First-principles data

LDA run on Fe₂Li₃Nb₃OsSn₃ in Imm2, #44 (remark: doubtful: it includes the strain energy of another functional's geometry) finished: heat of formation = -0.32 eV/atom